{"formula": "rhombohedral ScSbSeTe2", "sg": "R3m, no. 160", "case": "-3% biaxial strain in the (0001) plane", "xc": "PBE+D3(BJ)", "lattice parameter a [Å]": 3.934, "c [Å]": 29.87, "density [g/cm^3]": 6.232, "average nearest-neighbor distance [Å]": 2.834, "smallest first-neighbour distance of selenium [Å]": 2.754, "longest Se–neighbour distance in the first coordination sphere [Å]": 3.101}